{"compound": "HfC", "space_group": "Fm-3m, No. 225", "system": "Co_{Hf}, Δμ_i ≤ 0 and vacancy E_f ≥ 0 as the only bounds on the rich limits, no limits from other compounds", "method": "PBEsol on r2SCAN geometries", "remark": "not checked against measurements", "solution energy (Hf-rich, Co from bulk Co) [eV]": 4.77, "solution energy (C-rich, Co from bulk Co) [eV]": 3.55}
{"compound": "TiSi2", "space_group": "Cmcm, No. 63", "system": "S_{i}, most stable configuration, S chemical potential from H2S (reactant) and H2 (product)", "method": "r2SCAN+rVV10 on rescaled r2SCAN geometries", "remark": "not checked against measurements", "solution energy (without zero-point energy) [eV]": 4.98, "solution energy (with zero-point energy from r2SCAN) [eV]": 4.92}
{"compound": "ZrSi2", "space_group": "Cmcm", "system": "Ni on Si's site, the lowest of the inequivalent sites", "method": "optB86b-vdW on r2SCAN geometries", "remark": "not checked against measurements", "solution energy (against bulk Ni and bulk Si) [eV]": -0.07}
{"compound": "RuSi", "space_group": "Pm-3m, No. 221", "system": "interstitial vanadium atom", "method": "optB86b-vdW on r2SCAN geometries", "remark": "not checked against measurements; the lone guest isn't fully relaxed; it pushes an atom of Si off its site", "solution energy (against bulk V) [eV]": 6.34}